Relaxed structures from a DFT study of AlCl3 adsorbed on Al/Sc-terminated Al3Sc(111) precovered with 4.3 N(CH3)2 per nm²

They can include metastable forms and reference structures, such as a clean host or a free molecule. Learned potentials proposed many of the starting structures, and made any amorphous part.

A slab (Al49C10Cl3H30N5Sc16), relaxed in rev-vdW-DF2 with the first 32 atoms held:
113
Lattice="11.5808 0 0 -5.7904 10.0292 0 0 0 27.5" pbc="T T F"
Sc 0 0 6
Al 2.895 0 6
Sc 5.79 0 6
Al 8.686 0 6
Al -1.448 2.507 6
Al 1.448 2.507 6
Al 4.343 2.507 6
Al 7.238 2.507 6
Sc -2.895 5.015 6
Al 0 5.015 6
Sc 2.895 5.015 6
Al 5.79 5.015 6
Al -4.343 7.522 6
Al -1.448 7.522 6
Al 1.448 7.522 6
Al 4.343 7.522 6
Al 1.448 0.836 8.364
Al 4.343 0.836 8.364
Al 7.238 0.836 8.364
Al 10.133 0.836 8.364
Sc 0 3.343 8.364
Al 2.895 3.343 8.364
Sc 5.79 3.343 8.364
Al 8.686 3.343 8.364
Al -1.448 5.85 8.364
Al 1.448 5.85 8.364
Al 4.343 5.85 8.364
Al 7.238 5.85 8.364
Sc -2.895 8.358 8.364
Al 0 8.358 8.364
Sc 2.895 8.358 8.364
Al 5.79 8.358 8.364
Al 5.797 1.633 10.712
Sc 8.733 1.702 10.724
Al 1.435 4.189 10.711
Al 4.321 4.18 10.661
Sc 0.05 6.739 10.691
Al 2.925 6.739 10.75
Al -1.443 9.207 10.726
Al 0.051 1.707 10.768
Sc 2.918 1.689 10.799
Al -1.453 4.201 10.828
Al 7.243 4.174 10.755
Al -2.938 6.661 10.79
Sc 5.771 6.691 10.841
Al -4.321 9.202 10.796
Al 1.499 9.206 10.796
Al 4.419 9.24 10.755
Al 7.043 2.41 12.926
Al 5.629 4.785 12.925
Al -1.557 7.498 12.879
Al 0.015 5.042 12.982
Sc 2.867 5.012 13.009
Al 3.008 10.025 12.987
Al 1.405 2.628 13.178
Al 1.531 7.565 13.195
Al -2.925 9.916 13.152
Sc 0.077 0.086 13.294
Al -1.379 2.592 13.327
Sc -0.004 9.902 13.262
Sc 8.575 4.972 13.426
Al 7.174 7.523 13.362
Al 4.218 2.489 13.56
Al 4.366 7.596 13.561
N 9.364 3.355 14.933
N 7.78 6.414 14.919
N 0.888 8.343 14.886
H 7.07 4.387 15.024
H 2.187 6.057 15.025
H 7.93 1.791 15.147
H 3.555 4.875 15.125
H -0.766 7.009 15.098
H -1.231 9.867 15.155
H 6.044 0.935 15.261
N 4.124 6.935 15.312
H -0.678 4.771 15.39
H 2.707 9.389 15.362
N 4.173 1.893 15.51
C 6.95 5.374 15.536
H 5.874 5.602 15.492
C 3.185 5.874 15.512
H -2.713 8.123 15.527
C 5.023 0.716 15.656
C -0.017 7.529 15.714
Cl -0.139 0.501 15.755
Al 2.212 1.377 15.812
C 8.582 2.426 15.766
C -1.418 4.132 15.897
C 1.837 8.927 15.854
C -3.262 7.286 15.974
H 9.249 1.764 16.346
H 5.776 3.027 16.33
H 0.541 6.756 16.28
H 5.562 8.073 16.344
C 4.704 2.85 16.517
H 7.947 2.975 16.485
H 4.169 3.797 16.493
H -2.071 4.772 16.517
H -0.556 8.145 16.455
H 2.214 8.148 16.533
H 1.354 9.687 16.49
H -0.86 3.466 16.571
H 7.251 5.207 16.584
H 2.95 5.674 16.569
H -2.577 6.739 16.645
C 4.719 7.409 16.556
H -4.064 7.717 16.588
H 5.141 0.425 16.711
Cl 1.593 3.262 16.739
H 5.083 6.575 17.184
H 4.009 7.987 17.179
Cl 2.619 0.087 17.544
H 4.592 2.422 17.528

A slab (Al49C10Cl3H30N5Sc16), relaxed in rev-vdW-DF2 with the first 32 atoms held:
113
Lattice="11.5808 0 0 -5.7904 10.0292 0 0 0 27.5" pbc="T T F"
Sc 0 0 6
Al 2.895 0 6
Sc 5.79 0 6
Al 8.686 0 6
Al -1.448 2.507 6
Al 1.448 2.507 6
Al 4.343 2.507 6
Al 7.238 2.507 6
Sc -2.895 5.015 6
Al 0 5.015 6
Sc 2.895 5.015 6
Al 5.79 5.015 6
Al -4.343 7.522 6
Al -1.448 7.522 6
Al 1.448 7.522 6
Al 4.343 7.522 6
Al 1.448 0.836 8.364
Al 4.343 0.836 8.364
Al 7.238 0.836 8.364
Al 10.133 0.836 8.364
Sc 0 3.343 8.364
Al 2.895 3.343 8.364
Sc 5.79 3.343 8.364
Al 8.686 3.343 8.364
Al -1.448 5.85 8.364
Al 1.448 5.85 8.364
Al 4.343 5.85 8.364
Al 7.238 5.85 8.364
Sc -2.895 8.358 8.364
Al 0 8.358 8.364
Sc 2.895 8.358 8.364
Al 5.79 8.358 8.364
Al 5.794 1.648 10.738
Al 0.028 1.709 10.708
Sc 8.715 1.705 10.731
Al 1.442 4.202 10.713
Al 4.338 4.167 10.688
Sc 0.054 6.742 10.677
Al 2.924 6.726 10.736
Al -4.323 9.189 10.723
Al -1.433 9.207 10.72
Al 4.388 9.23 10.739
Sc 2.897 1.684 10.824
Al 7.241 4.178 10.783
Al -2.934 6.663 10.8
Al 1.506 9.2 10.822
Al -1.452 4.196 10.86
Sc 5.775 6.698 10.875
Al -1.531 7.468 12.884
Al 8.859 0.031 13.037
Al 7.013 2.393 13.011
Al 5.637 4.768 12.98
Sc 2.889 5.017 13.023
Al 0.051 5.08 12.996
Al -2.858 9.844 13.039
Sc 0.108 0.075 13.08
Al 1.361 2.688 13.113
Al 1.562 7.537 13.249
Al -1.368 2.553 13.342
Sc 0.003 9.886 13.268
Al 7.198 7.542 13.41
Sc 8.586 4.97 13.496
Al 4.39 7.619 13.55
Al 4.131 2.459 13.762
N 0.876 8.395 14.906
N 9.476 3.401 14.979
N -3.74 6.479 14.996
H 7.064 4.477 15.089
H -0.767 7.052 15.14
H 3.646 5.046 15.188
H 7.997 1.889 15.271
H -0.507 4.784 15.344
N 4.276 7.08 15.343
H 5.849 0.833 15.426
H 2.708 9.424 15.359
H -1.49 9.906 15.431
H 2.307 6.21 15.49
H -2.662 8.209 15.56
C 7.048 5.441 15.659
H 5.982 5.706 15.742
C 3.379 6.015 15.707
C -0.007 7.568 15.745
Cl 0.819 0.818 15.769
C 8.747 2.458 15.845
C 4.866 0.684 15.925
N 4.124 1.957 15.859
C -1.175 4.096 15.887
C 1.836 8.979 15.862
C -3.204 7.381 16.032
H 5.967 2.978 16.121
H 5.591 8.512 16.124
H 9.439 1.733 16.316
H 0.564 6.793 16.294
H -0.532 3.384 16.429
C 4.836 7.798 16.475
H -0.527 8.174 16.505
H 1.369 9.756 16.49
C 4.979 2.929 16.604
H 4.528 3.922 16.614
H -1.733 4.684 16.641
H -4.008 7.816 16.647
H 2.208 8.204 16.551
H 8.225 2.993 16.66
H 7.464 5.211 16.656
H -2.514 6.845 16.707
H 3.432 5.763 16.779
Al 2.481 1.765 16.871
H 5.071 0.38 16.963
H 4.09 8.375 17.058
H 5.329 7.115 17.196
H 5.125 2.597 17.649
Cl 1.843 3.67 17.59
Cl 2.878 0.417 18.49

A slab (Al49C10Cl3H30N5Sc16), relaxed in rev-vdW-DF2 with the first 32 atoms held:
113
Lattice="11.5808 0 0 -5.7904 10.0292 0 0 0 27.5" pbc="T T F"
Sc 0 0 6
Al 2.895 0 6
Sc 5.79 0 6
Al 8.686 0 6
Al -1.448 2.507 6
Al 1.448 2.507 6
Al 4.343 2.507 6
Al 7.238 2.507 6
Sc -2.895 5.015 6
Al 0 5.015 6
Sc 2.895 5.015 6
Al 5.79 5.015 6
Al -4.343 7.522 6
Al -1.448 7.522 6
Al 1.448 7.522 6
Al 4.343 7.522 6
Al 1.448 0.836 8.364
Al 4.343 0.836 8.364
Al 7.238 0.836 8.364
Al 10.133 0.836 8.364
Sc 0 3.343 8.364
Al 2.895 3.343 8.364
Sc 5.79 3.343 8.364
Al 8.686 3.343 8.364
Al -1.448 5.85 8.364
Al 1.448 5.85 8.364
Al 4.343 5.85 8.364
Al 7.238 5.85 8.364
Sc -2.895 8.358 8.364
Al 0 8.358 8.364
Sc 2.895 8.358 8.364
Al 5.79 8.358 8.364
Al 0.025 1.65 10.674
Al 5.812 1.63 10.724
Sc 8.738 1.69 10.744
Al 1.441 4.219 10.699
Al 4.351 4.187 10.694
Al 2.933 6.709 10.742
Sc 0.062 6.753 10.684
Al -1.411 9.207 10.726
Al 4.426 9.207 10.736
Sc 2.917 1.695 10.817
Al -1.462 4.211 10.814
Al 7.233 4.176 10.77
Al -2.929 6.66 10.795
Sc 5.79 6.687 10.831
Al -4.307 9.184 10.811
Al 1.527 9.183 10.804
Al 7.096 2.432 12.929
Al 1.247 2.603 12.943
Al -1.55 7.497 12.901
Al 5.616 4.852 13.012
Al -0.039 5.101 12.952
Al 3.069 9.922 12.97
Sc 2.852 4.924 13.062
Sc 0.063 0.063 13.231
Al -2.913 9.89 13.163
Al 1.664 7.46 13.343
Sc 0.074 9.841 13.28
Al 4.384 2.416 13.365
Al -1.425 2.606 13.353
Al 7.138 7.524 13.447
Sc 8.571 5.007 13.473
Al 4.373 7.474 14.016
N 0.922 8.402 14.916
N 9.398 3.423 14.991
N -3.717 6.472 14.998
H 6.988 4.518 15.11
H 7.806 2.035 15.211
H -0.562 6.916 15.21
H -1.139 9.876 15.218
H 6.112 0.954 15.33
N 4.234 1.923 15.337
H 2.287 10.012 15.282
Cl 1.812 3.573 15.371
H -0.619 4.808 15.424
Al 2.307 1.29 15.473
H -2.498 8.124 15.5
Cl -0.124 0.837 15.64
C 5.07 0.775 15.665
C 7.051 5.468 15.697
C 8.569 2.542 15.824
H 6.008 5.792 15.848
C 0.142 7.522 15.799
C 1.843 9.149 15.802
H 4.322 3.977 15.893
C -1.305 4.125 15.944
H 2.774 5.854 15.884
N 4.388 7.212 15.874
C -3.068 7.331 16
H 2.687 8.539 16.144
H 9.178 1.771 16.329
C 4.671 3.006 16.25
H 5.773 3.034 16.289
H 0.789 6.833 16.37
H 5.96 8.524 16.39
H -0.696 3.415 16.53
H -0.441 8.109 16.531
H 8.042 3.114 16.608
C 3.472 6.342 16.578
H -2.376 6.749 16.632
H -1.91 4.714 16.655
H 7.509 5.209 16.666
H -3.799 7.816 16.661
H 1.3 9.533 16.683
H 5.102 0.589 16.751
C 5.186 7.914 16.86
H 4.001 5.558 17.158
H 4.293 2.828 17.272
H 2.867 6.9 17.326
Cl 2.477 0.583 17.535
H 4.564 8.591 17.484
H 5.673 7.205 17.564

A slab (Al49C10Cl3H30N5Sc16), relaxed in rev-vdW-DF2 with the first 32 atoms held:
113
Lattice="11.5808 0 0 -5.7904 10.0292 0 0 0 27.5" pbc="T T F"
Sc 0 0 6
Al 2.895 0 6
Sc 5.79 0 6
Al 8.686 0 6
Al -1.448 2.507 6
Al 1.448 2.507 6
Al 4.343 2.507 6
Al 7.238 2.507 6
Sc -2.895 5.015 6
Al 0 5.015 6
Sc 2.895 5.015 6
Al 5.79 5.015 6
Al -4.343 7.522 6
Al -1.448 7.522 6
Al 1.448 7.522 6
Al 4.343 7.522 6
Al 1.448 0.836 8.364
Al 4.343 0.836 8.364
Al 7.238 0.836 8.364
Al 10.133 0.836 8.364
Sc 0 3.343 8.364
Al 2.895 3.343 8.364
Sc 5.79 3.343 8.364
Al 8.686 3.343 8.364
Al -1.448 5.85 8.364
Al 1.448 5.85 8.364
Al 4.343 5.85 8.364
Al 7.238 5.85 8.364
Sc -2.895 8.358 8.364
Al 0 8.358 8.364
Sc 2.895 8.358 8.364
Al 5.79 8.358 8.364
Al 0.002 1.688 10.708
Al 5.778 1.674 10.712
Al -1.465 4.221 10.728
Al 1.481 4.229 10.74
Al 4.289 4.217 10.736
Sc 5.717 6.713 10.668
Al -4.39 9.197 10.71
Al -1.458 9.223 10.693
Al 4.308 9.226 10.731
Sc 8.668 1.696 10.75
Al 7.248 4.181 10.773
Al -2.926 6.723 10.838
Sc -0.051 6.732 10.767
Al 1.44 9.203 10.816
Sc 2.848 1.685 10.868
Al 2.866 6.72 10.894
Al -1.258 2.558 12.893
Al 0.152 4.904 12.932
Al 5.832 4.982 12.88
Al 4.519 2.598 12.961
Al 7.103 7.552 12.964
Al -2.877 9.796 12.986
Al 2.857 10.02 13.15
Sc 0.032 0.045 13.183
Sc 5.761 0.03 13.187
Al 1.362 7.605 13.223
Al 7.261 2.507 13.309
Al -1.487 7.554 13.323
Al 4.276 7.624 13.319
Sc -2.874 5.014 13.371
Sc 2.966 5.034 13.544
Al 1.524 2.458 13.821
N 7.897 3.478 14.914
N 4.146 6.433 14.944
N -2.164 6.51 14.865
H 10.503 0.5 15.039
N 1.058 0.859 14.983
H -1.244 4.596 14.978
H 9.756 2.49 15.194
H 6.243 6.524 15.249
H 4.28 2.734 15.331
N 2.319 3.557 15.261
H 5.988 4.315 15.292
H 2.043 6.201 15.329
H 3.128 0.609 15.422
H -3.674 7.867 15.399
C -1.238 5.584 15.5
H -0.194 5.931 15.481
C -0.183 0.612 15.708
Cl 5.552 0.569 15.785
C 8.859 2.768 15.766
H 0.263 3.672 15.774
C 6.839 3.897 15.841
C 2.997 6.451 15.842
C 5.311 6.656 15.812
Al 1.138 8.853 15.783
C 2.145 0.526 15.903
C -2.897 7.264 15.887
C 3.57 3.272 15.977
H 8.425 1.852 16.189
H 5.294 7.676 16.236
C 1.247 3.761 16.254
H 4.082 4.187 16.314
H 2.875 7.437 16.311
H -3.755 9.53 16.277
H 5.677 9.706 16.286
H -0.461 1.419 16.406
H 6.478 3.044 16.445
H 7.22 4.663 16.541
H -2.231 7.927 16.462
H 9.183 3.403 16.611
H -1.509 5.391 16.55
H -3.391 6.577 16.599
H 3.131 5.747 16.678
H 5.312 5.949 16.661
H 2.135 1.181 16.789
H 1.286 4.74 16.761
H 3.41 2.651 16.874
Cl 2.855 9.643 16.922
H 1.296 2.989 17.043
Cl 0.275 7.634 17.384

A slab (Al49C10Cl3H30N5Sc16), relaxed in rev-vdW-DF2 with the first 32 atoms held:
113
Lattice="11.5808 0 0 -5.7904 10.0292 0 0 0 27.5" pbc="T T F"
Sc 0 0 6
Al 2.895 0 6
Sc 5.79 0 6
Al 8.686 0 6
Al -1.448 2.507 6
Al 1.448 2.507 6
Al 4.343 2.507 6
Al 7.238 2.507 6
Sc -2.895 5.015 6
Al 0 5.015 6
Sc 2.895 5.015 6
Al 5.79 5.015 6
Al -4.343 7.522 6
Al -1.448 7.522 6
Al 1.448 7.522 6
Al 4.343 7.522 6
Al 1.448 0.836 8.364
Al 4.343 0.836 8.364
Al 7.238 0.836 8.364
Al 10.133 0.836 8.364
Sc 0 3.343 8.364
Al 2.895 3.343 8.364
Sc 5.79 3.343 8.364
Al 8.686 3.343 8.364
Al -1.448 5.85 8.364
Al 1.448 5.85 8.364
Al 4.343 5.85 8.364
Al 7.238 5.85 8.364
Sc -2.895 8.358 8.364
Al 0 8.358 8.364
Sc 2.895 8.358 8.364
Al 5.79 8.358 8.364
Al 0.034 1.736 10.731
Sc 8.747 1.726 10.687
Al 4.315 4.185 10.731
Sc 0.073 6.737 10.701
Al -4.341 9.182 10.675
Al -1.397 9.203 10.734
Al 4.341 9.202 10.729
Sc 2.902 1.66 10.773
Al 5.78 1.673 10.813
Al -1.413 4.212 10.848
Al 1.487 4.209 10.785
Al 7.283 4.194 10.751
Al -2.896 6.684 10.816
Al 2.941 6.709 10.789
Sc 5.804 6.686 10.781
Al 1.483 9.23 10.858
Al 7.172 2.492 12.927
Al -1.496 7.512 12.929
Sc 0.017 0.016 12.996
Al 8.785 0.078 13.007
Al 5.716 4.812 12.958
Al 0.052 5.046 12.997
Al -3 9.817 12.969
Al 1.39 2.523 13.147
Al 4.324 7.63 13.155
Al 1.581 7.63 13.348
Al -1.328 2.537 13.423
Al 4.257 2.457 13.353
Al 7.123 7.526 13.423
Sc 2.903 5.028 13.453
Sc 8.649 4.998 13.497
Sc -0.033 10.023 13.474
N 4.743 1.454 15.005
N 9.487 3.456 15.021
N 7.702 6.471 15.006
N 0.892 8.497 14.998
H 3.099 0.088 15.25
H 8.01 1.953 15.286
H 5.976 5.216 15.274
H -0.563 6.978 15.281
H 2.502 9.869 15.336
H 6.181 2.967 15.403
H -0.461 4.787 15.408
H -2.411 7.955 15.393
N 2.853 5.045 15.567
C 3.737 0.767 15.838
H 1.664 3.312 15.815
C 5.457 2.344 15.94
C 8.726 2.536 15.88
C -1.157 4.121 15.942
C 6.707 5.802 15.858
H 3.975 6.815 15.863
C -3.134 7.34 15.937
C 0.118 7.605 15.873
C 1.796 9.237 15.896
H 3.064 1.48 16.346
H 9.405 1.825 16.395
C 2.138 4.104 16.412
C 3.413 6.037 16.4
H 6.147 6.549 16.448
H 0.781 6.93 16.445
H 4.752 3.018 16.46
H -0.551 3.377 16.492
H -3.826 8.016 16.479
H 2.405 8.562 16.523
H 4.236 0.165 16.621
H 7.198 5.12 16.574
H -0.48 8.18 16.603
H 1.217 9.886 16.579
H 5.993 1.767 16.716
H 8.166 3.084 16.659
H -1.708 4.719 16.692
H -2.593 6.744 16.694
H 1.359 4.607 17.021
H 2.825 3.623 17.143
H 4.211 5.542 17.105
H 2.683 6.51 17.088
Cl 5.135 7.838 18.836
Al 4.543 5.82 19.019
Cl 6.033 4.334 19.165
Cl 2.686 5.441 19.923

A slab (Al48C10H30N5Sc16), relaxed in rev-vdW-DF2 with the first 32 atoms held:
109
Lattice="11.5808 0 0 -5.7904 10.0292 0 0 0 27.5" pbc="T T F"
Sc 0 0 6
Al 2.895 0 6
Sc 5.79 0 6
Al 8.686 0 6
Al -1.448 2.507 6
Al 1.448 2.507 6
Al 4.343 2.507 6
Al 7.238 2.507 6
Sc -2.895 5.015 6
Al 0 5.015 6
Sc 2.895 5.015 6
Al 5.79 5.015 6
Al -4.343 7.522 6
Al -1.448 7.522 6
Al 1.448 7.522 6
Al 4.343 7.522 6
Al 1.448 0.836 8.364
Al 4.343 0.836 8.364
Al 7.238 0.836 8.364
Al 10.133 0.836 8.364
Sc 0 3.343 8.364
Al 2.895 3.343 8.364
Sc 5.79 3.343 8.364
Al 8.686 3.343 8.364
Al -1.448 5.85 8.364
Al 1.448 5.85 8.364
Al 4.343 5.85 8.364
Al 7.238 5.85 8.364
Sc -2.895 8.358 8.364
Al 0 8.358 8.364
Sc 2.895 8.358 8.364
Al 5.79 8.358 8.364
Al 5.797 1.633 10.719
Al 0.035 1.72 10.727
Sc 8.716 1.7 10.743
Al 1.431 4.182 10.712
Al 4.362 4.184 10.69
Sc 0.059 6.725 10.7
Al 2.924 6.725 10.714
Al -4.291 9.187 10.73
Al 4.383 9.224 10.69
Sc 2.91 1.696 10.84
Al 7.25 4.196 10.776
Al -2.92 6.644 10.791
Al -1.438 9.199 10.751
Al 1.508 9.183 10.792
Al -1.44 4.189 10.866
Sc 5.781 6.721 10.878
Al 7.045 2.451 12.948
Al -1.555 7.464 12.917
Al 5.636 4.826 13.023
Al 0.067 5.045 13.035
Sc 2.885 4.986 12.974
Sc -5.726 10.013 13.001
Al 3.089 9.959 12.974
Al 1.364 2.534 13.21
Al -2.889 9.906 13.19
Sc 0.036 9.854 13.222
Al 1.61 7.474 13.32
Al -1.395 2.442 13.441
Sc 8.655 4.959 13.516
Al 7.194 7.495 13.46
Al 4.302 2.399 13.703
Al 4.306 7.531 13.858
N 0.66 8.447 14.839
H 7.061 0.481 14.973
N 9.489 3.419 15.05
N 7.783 6.398 15.051
H 7.61 2.433 15.341
H 6.475 4.707 15.315
H -0.454 6.716 15.326
N 4.062 2.442 15.549
H -0.22 4.384 15.451
H -2.443 7.982 15.481
C 1.325 9.545 15.548
H 5.876 9.45 15.475
H 3.752 4.522 15.553
N 4.44 7.897 15.696
H 2.403 9.37 15.712
C 0.159 7.48 15.824
H 4.301 0.381 15.898
C 8.543 2.654 15.886
C 6.846 5.593 15.863
C -1.03 3.858 15.978
C -3.086 7.263 16.008
H 8.986 1.698 16.231
C 3.655 3.649 16.229
H 5.966 6.182 16.168
C 5.185 9.015 16.228
H 3.083 6.428 16.345
C 4.017 1.302 16.435
H 0.982 6.965 16.35
H -0.571 2.995 16.502
H 0.825 9.75 16.51
H 2.601 3.609 16.587
H -3.797 7.84 16.628
H -0.464 7.988 16.581
H 4.529 9.836 16.596
H -1.445 4.537 16.747
H -2.458 6.661 16.691
H 8.262 3.232 16.784
H 7.36 5.22 16.766
C 3.723 7.222 16.756
H 2.998 1.131 16.851
H 4.291 3.869 17.114
H 5.828 8.72 17.085
H 4.702 1.424 17.304
H 3.071 7.918 17.329
H 4.404 6.756 17.504
